Simulation summary

| crystal | symmetry | case | method | theoretical bandgap [eV] |
|---|---|---|---|---|
| ZnSiN2 | R3m, rhombohedral | under 5 GPa pressure | GGA-PBEsol | 0.83 |